DFT results

crystal, space group, system, theory, remark, top zone-centre optical mode [1/cm]
titanium orthosilicate (TiSiO₄), "Cmmm, no. 65", "ε_[100] = -0.75%, uniaxial", DFT (PBE), without LO-TO splitting, 832